First-principles data

## disilicon dinitride oxide [Cmc2_1, orthorhombic], +3.6% shear deformation between [100] and [010]
LAK results
hole effective mass mh* harmonically averaged over directions: 2.400 m_e

## SrCr2NiF8 [Cmmm]
PBEsol+DMFT results
maximum PM-phase persistent d-shell moment: 3.919 μ_B
maximum short-time (τ = 0) d-shell moment: 3.948 μ_B

## Ta4CdC3 [P63/mmc]
BEEF-vdW results
remark: doubtful: it includes the strain energy of another functional's geometry
ΔHf: -0.51 eV/atom

## HfTa2VC3 [R3m]
MACE-MPA-0 (machine-learned potential) results
ΔHf: -0.61 eV/atom

## Cr2MgO6Ta [R3, rhombohedral], at the lattice parameters of MgV2TaO6
DFT-HSE06 results
computed VBM–CBM gap: 0.00 eV

## Ag3CuSe2 [R32, rhombohedral]
DFT-PBEsol results
density of states N(E) averaged over approximately EF ± 0.2 eV: 0.052 states/eV per atom

## O8SnTi3 [P2, monoclinic], +0.75% uniaxial strain parallel to [100]
DFT-HSE06 results
computed Eg (direct): 4.129 eV

## LiO5PV [Aem2, orthorhombic]
HSE03 results
computed VBM–CBM gap: 3.21 eV